Formula & Space group & Theory & Calculated electronic band gap [eV] \\
\hline
PtIrBa2O6 & #225 & DFT-r2SCAN & 0.00 \\